At the HSE06 level, scandium substituting for calcium (Sc_{Ca}) (15-fold site) in Ca₃Cu₈Ga₃ in No. 2 (1/6 substitution) shows a D(E) averaged from about 0.4 eV below to about 0.4 eV above E_F of 0.346 states/eV per atom.
According to r²SCAN, In₃N₄Y in No. 221 has a D(E) averaged from about 0.4 eV below to about 0.4 eV above E_F of 0.149 states/eV per atom.
According to LDA, a neutral Sr vacancy in LiSr2RuO6 in Fm-3m (40-atom cell) has a D(E) averaged from about 0.4 eV below to about 0.4 eV above E_F of 0.417 states/eV per atom.
According to LDA, Al₂LaSc in No. 123 has a D(E) averaged from about 0.4 eV below to about 0.4 eV above E_F of 0.676 states/eV per atom.
According to HSEsol, Be substituting for Pd in PdTe2 in P-3m1 (1 in 9) has a D(E) averaged from about 0.4 eV below to about 0.4 eV above E_F of 0.335 states/eV per atom.
According to MVS, AsNb₆PS₁₂ in No. 6 has a D(E) averaged from about 0.4 eV below to about 0.4 eV above E_F of 0.426 states/eV per atom.
At the PBEsol level, In substituting for Ta in Ta2AlC MAX phase in P63/mmc (1 in 16) shows a D(E) averaged from about 0.4 eV below to about 0.4 eV above E_F of 0.300 states/eV per atom.
According to r2SCAN+D4, the neutral strontium vacancy (V_{Sr}) in Ag₃Ga₂Sr in No. 191 (cell size N_atoms = 36) has a D(E) averaged from about 0.4 eV below to about 0.4 eV above E_F of 0.399 states/eV per atom.
At the WC level, FeRhTi₄ in No. 123 shows a D(E) averaged from about 0.4 eV below to about 0.4 eV above E_F of 1.001 states/eV per atom.
According to BLYP, a neutral zinc-on-copper antisite (Zn_{Cu}) (4-fold site) in Cu₅O₈Zn in No. 216 (cell size N_atoms = 28) has a D(E) averaged from about 0.4 eV below to about 0.4 eV above E_F of 0.572 states/eV per atom, a spin polarization near E_F of 25.48 %, a total magnetic moment per cell of 13.5 μ_B and a largest atomic spin magnetic moment of 0.783 μ_B.
According to HSE06, Cu₂FePt₃ in No. 65 has a D(E) averaged from about 0.4 eV below to about 0.4 eV above E_F of 0.309 states/eV per atom, a spin polarization near E_F of -20.80 % and a largest atomic spin magnetic moment of 3.731 μ_B.
At the r²SCAN level, NbCo5PtAl in Amm2 shows a D(E) averaged from about 0.4 eV below to about 0.4 eV above E_F of 0.788 states/eV per atom, a spin polarization near E_F of -45.36 % and a largest atomic spin magnetic moment of 1.743 μ_B.
At the r2SCAN-L level, NaCd4As3 in R-3m shows a D(E) averaged from about 0.4 eV below to about 0.4 eV above E_F of 0.067 states/eV per atom.
According to HSE06, AuInPd₂ in No. 123 has a D(E) averaged from about 0.4 eV below to about 0.4 eV above E_F of 0.169 states/eV per atom.
According to r²SCAN, cobalt substituting for nickel (Co_{Ni}) (site 2 of 2) in La438 (La₄Ni₃O₈) in No. 139 (1/6 substitution) has a D(E) averaged from about 0.4 eV below to about 0.4 eV above E_F of 0.146 states/eV per atom, a spin polarization near E_F of -28.20 %, a total magnetic moment per cell of 6.274 μ_B and a largest atomic spin magnetic moment of 2.124 μ_B.
At the r²SCAN level, gallium substituting for silicon (Ga_{Si}) (next to 6 Pd and 3 Zr) in PdSiZr in No. 157 (1/9 substitution) shows a D(E) averaged from about 0.4 eV below to about 0.4 eV above E_F of 0.464 states/eV per atom.
At the PBEsol level, a neutral zinc self-interstitial (Znᵢ) in NiY₂Zn₇ in No. 115 (cell size N_atoms = 30) shows a D(E) averaged from about 0.4 eV below to about 0.4 eV above E_F of 0.544 states/eV per atom.
At the optB88-vdW level, ordered Hf₀.₂₅Zr₀.₇₅Se₀.₂₅Te₁.₇₅ in No. 6 shows a D(E) averaged from about 0.4 eV below to about 0.4 eV above E_F of 0.262 states/eV per atom.
According to PBEsol, the neutral palladium vacancy (V_{Pd}) (site 2 of 4) in HfMg₂Pd₉ in No. 123 (cell size N_atoms = 48) has a D(E) averaged from about 0.4 eV below to about 0.4 eV above E_F of 0.762 states/eV per atom.
According to r2SCAN+rVV10, a neutral interstitial carbon atom (Cᵢ) in Ag₃In₃Ni₄ in No. 164 (cell size N_atoms = 30) has a D(E) averaged from about 0.4 eV below to about 0.4 eV above E_F of 0.511 states/eV per atom.
According to optB86b-vdW, GeSi₃Sn₂ in No. 156 has a D(E) averaged from about 0.4 eV below to about 0.4 eV above E_F of 0.188 states/eV per atom.
At the PBEsol level, the neutral tantalum vacancy (V_{Ta}) (next to 12 Fe, 1 Mg and 3 Ta) in Fe₈MgTa₃ in No. 156 (cell size N_atoms = 36) (remark: doubtful: the cells may be in different spin or electronic states, so their differences needn't come from the stated change) shows a D(E) averaged from about 0.4 eV below to about 0.4 eV above E_F of 1.083 states/eV per atom, a spin polarization near E_F of -2.77 %, a total magnetic moment per cell of 26.78 μ_B and a largest atomic spin magnetic moment of 1.473 μ_B.
According to SOGGA, Cu₂GaNi₃ in No. 65 has a D(E) averaged from about 0.4 eV below to about 0.4 eV above E_F of 0.720 states/eV per atom.
At the TM level, a neutral yttrium-on-bismuth antisite (Y_{Bi}) in BiGe₂Y₂ in No. 127 (cell size N_atoms = 30) shows a D(E) averaged from about 0.4 eV below to about 0.4 eV above E_F of 0.530 states/eV per atom.